## Fe-Mn compound FeMn4 in I4/m, no. 87, at 4 GPa
DFT-PBEsol results
DOS near EF (about ±0.4 eV): 1.242 states/eV per atom
maximum phonon frequency at Γ (simulation cell): 299.2 cm⁻¹
largest single-site spin moment (m_max): 1.212 Bohr magnetons

## Cd3Ga3As3SeS2 in Cm, no. 8
DFT-PBEsol results
calculated min. direct gap: 0.401 eV

## Ru-Sn compound RuSn in P63/mmc, no. 194
WC results
DOS near EF (about ±0.2 eV): 0.781 states/eV per atom
Fermi-surface average of vF: 4.768 10⁵ m/s

## LaScIn4 in P6/mmm
DFT-r2SCAN results
Drude plasma energy ħω_p averaged over directions: 2.989 eV
intraband plasma frequency ωp (E ∥ ab): 3.092 eV
direction-averaged ρλ: 26.02 10⁻¹⁶ Ω m²
basal-plane resistivity scaling figure of merit (ρ0λ): 27.32 10⁻¹⁶ Ω m²
out-of-plane (c-axis) ρλ product: 23.77 10⁻¹⁶ Ω m²

## In2Ga3AlAs6 (indium gallium aluminum arsenide) in P-4m2, no. 115
DFT-HSE06 results
calculated Eg: 1.03 eV

## YSF in P63mc
PBEsol+D3(BJ) results
ΔHf: -3.04 eV atom⁻¹

## Ti-Ag-Al compound TiAgAl2 in P-6m2, no. 187
DFT-r2SCAN results
cell parameter a: 2.896 Å
lattice parameter c: 8.965 Å
mass density: 5.349 g cm⁻³
mean nearest-neighbour (NN) spacing: 2.792 Å

## Si7C in P-4m2, no. 115, under biaxial strain of +0.5% in the (001) plane
GFN1-xTB (tight binding) results
elastic strain energy: 0.437 meV atom⁻¹
⟨σ∥⟩ (tension positive): 0.811 GPa